Calculated properties

crystal	space group	system	functional	result
NbCu	I4_1/amd, tetragonal	-	WC	density of states within about 0.2 eV of the Fermi level 1.092 states/eV per atom; mean Fermi velocity 2.872 10⁵ m/s
AlB2-type ZrB2	P6/mmm, hexagonal	+1% biaxial strain in the (10-10) plane	PBEsol	density of states within about 0.2 eV of the Fermi level 0.102 states/eV per atom; Drude plasma energy (mean over directions) 4.420 eV; resistivity times mean free path, ρλ (mean over directions) 22.81 10⁻¹⁶ Ω m²; energy relative to the unstrained cell 3.758 meV/atom; mean in-plane stress, positive in tension 5.906 GPa